Calculated properties

a free-standing (0001) film of 7 cation layers cut from wurtzite (P63mc) GaN, 2×2 cell, with 3 × (OH⁻ added on the positive face and H⁺ added on the negative face), doped with 1 Sc for Ga per 35 Å² cell, dopants in the middle layers by r²SCAN+rVV10 (remark: not checked against measurements) → average effective coordination number (ECN) of scandium atoms 4.0, mean distance from Sc to its bonded neighbours 2.043 angstrom, mean Sc Bader charge 1.88 e, mean Δ(bond vector) far from dopants 0.01 angstrom